SevenNet-l3i5 (machine-learned potential) predicts that rhombohedral SrPbBr (R-3m, rhombohedral) has a shear modulus (Hill average) of 5.26 GPa, a Young's modulus (Hill average) of 14.81 GPa, an elastic constant C11 of 39.92 GPa, an elastic constant C12 of 31.80 GPa, an elastic constant C13 of 22.02 GPa and an elastic constant C33 of 25.43 GPa. EAM (force field) gives orthorhombic Co₂PtNi₃ (Amm2, orthorhombic) a shear modulus (Hill average) of 65.29 GPa, a Young's modulus (Hill average) of 175.7 GPa, a Poisson's ratio (Hill average) of 0.346, a longitudinal speed of sound in a polycrystal of 4.827 km/s, a transverse speed of sound in a polycrystal of 2.343 km/s and an elastic Debye temperature of 348.5 K. PET-OMat-S (machine-learned potential) gives NaLiLaBiSe4 (Pm) (2 + 2 superlattice) a shear modulus (Hill average) of 16.88 GPa, a Young's modulus (Hill average) of 43.07 GPa, a Poisson's ratio (Hill average) of 0.276, a longitudinal speed of sound in a polycrystal of 3.190 km/s, a transverse speed of sound in a polycrystal of 1.775 km/s and an elastic Debye temperature of 196.5 K. PET-MAD-S 1.6 (machine-learned potential) predicts that monoclinic Sr₂Mg₄CuAu (C2/m, monoclinic) (periodic 2/2 multilayer) has a shear modulus (Hill average) of 18.95 GPa, a Young's modulus (Hill average) of 48.21 GPa, a Poisson's ratio (Hill average) of 0.272, a longitudinal speed of sound in a polycrystal of 3.752 km/s, a transverse speed of sound in a polycrystal of 2.100 km/s and an elastic Debye temperature of 235.7 K.